{"formula": "the reaction Mo(CH2CHCH2)(Cp)* → Mo(CH2CHCH2)* + (Cp)* on Mo(110)", "xc": "harmonic transition-state theory on RPBE//rev-vdW-DF2", "remark": "close to its periodic image, so may depend on the cell's size; DFT didn't follow the whole path", "log10(k1/s⁻¹), forward step, T = 200 °C": -1.7, "log10(k1/s⁻¹), forward step, T = 300 °C": 0.8, "log10(k1/s⁻¹), forward step, T = 400 °C": 2.5, "log10 of the reverse rate constant in s⁻¹ at 300 °C, per site at unit coverages": 2.1}
{"formula": "reaction Ru(acac)3* → Ru(CH3C(O)CHC(CH2)O)(acac)2* + H* on Ru(0001) precovered with 7.5 H per nm²", "case": "1.59 nm² cell, acac: acetylacetonate", "xc": "harmonic transition-state theory on optB88-vdW//rev-vdW-DF2", "remark": "the same calculation in rev-vdW-DF2 missed its lab check on clean surfaces' barriers; may be too fast, as any rise to the separated fragments isn't counted", "log10(k1/s⁻¹), forward step, T = 200 °C": 11.2, "log10(k1/s⁻¹), forward step, T = 300 °C": 11.5, "log10(k1/s⁻¹), forward step, T = 400 °C": 11.7}